With r2SCAN, we obtain for KScTeSe (#1) a formation energy of -1.67 eV per atom. With LDA, we obtain for Al3P2As (#44) a formation energy of -0.56 eV per atom. With PET-OMat-S (machine-learned potential), we obtain for Ru2AuAl3 (#123) a formation energy of -0.64 eV per atom. Calculations on WMoIrAl (#47) with PET-OMat-S (machine-learned potential) yield a formation energy of -0.27 eV per atom. Calculations on LuCuSnS3 (#11) with SG4 yield a formation energy of -1.04 eV per atom. With LDA, we obtain for YNi4Si (#65) a formation energy of -0.67 eV per atom. Calculations on NaBeSb (#194) with r2SCAN yield a formation energy of -0.30 eV per atom. With PBEsol, we obtain for Ag2ZnGeSeTe3 (Cm) a formation energy of -0.13 eV per atom. With rVV10, we obtain for ScInSb2Te6 (#160) a formation energy of -0.39 eV per atom. Calculations on Ti5C2N3 (P-6m2) with r2SCAN yield a formation energy of -1.07 eV per atom. With r2SCAN, we obtain for ordered MoTa0.5Nb0.5C2 (#25) a formation energy of -0.31 eV per atom. With r2SCAN+D3(BJ), we obtain for Cu2TeF6 (R-3) a formation energy of -1.58 eV per atom. Calculations on BaAg3Si (#160) with r2SCAN yield a formation energy of -0.18 eV per atom. Calculations on TiV2Rh9 (#164) with PET-OMAD-S (machine-learned potential) yield a formation energy of -0.49 eV per atom. With BEEF-vdW, we obtain for ordered In0.5Ga0.5P0.5As0.5 (#156) a formation energy of -0.25 eV per atom. Calculations on Sn2OFI (#67) with r2SCAN yield a formation energy of -1.44 eV per atom. Calculations on Ta2Ru (#140) with MS-PBEl (remark: doubtful: it includes the strain energy of another functional's geometry) yield a formation energy of -0.11 eV per atom. With HSE06, we obtain for SrTi2N3 (Immm) a formation energy of -1.53 eV per atom. Calculations on ScLiGaAl (#47) with r2SCAN+SOC yield a formation energy of -0.42 eV per atom. With HSE06, we obtain for CaAgAs (#139) a formation energy of -0.69 eV per atom. Calculations on Ta2CoP (#38) with r2SCAN yield a formation energy of -0.60 eV per atom. Calculations on Ba2NF (#166) with r2SCAN yield a formation energy of -2.00 eV per atom. Calculations on In2Al2NP3 (P3m1) with r2SCAN yield a formation energy of -0.39 eV per atom. With TPSS, we obtain for ordered RhSn1.5Ge0.5 (#42) (remark: doubtful: it includes the strain energy of another functional's geometry) a formation energy of -0.43 eV per atom. With MACE-MPA-0 (machine-learned potential), we obtain for HfTaNbRu3 (P4mm) a formation energy of -0.43 eV per atom. With r2SCAN+D3(BJ), we obtain for Lu4S3O4 (#38) a formation energy of -3.19 eV per atom. Calculations on ordered FeRh3Al1.5Ga0.5 (#107) with HSE06 yield a formation energy of -1.02 eV per atom. Calculations on BaSrCdAs2 (#36) with rev-vdW-DF2 (remark: doubtful: it includes the strain energy of another functional's geometry) yield a formation energy of -1.01 eV per atom. Calculations on ordered Ba0.5Sr1.5PtI (#6) with WC (remark: doubtful: it includes the strain energy of another functional's geometry) yield a formation energy of -1.16 eV per atom. Calculations on MgSc2Zr (#99) with r2SCAN-L yield a formation energy of 0.00 eV per atom. With GAM, we obtain for MgSbS (#31) a formation energy of -0.25 eV per atom. Calculations on ordered Ga0.8Al0.2Sb0.4As0.6 (#160) with PBEsol yield a formation energy of -0.21 eV per atom.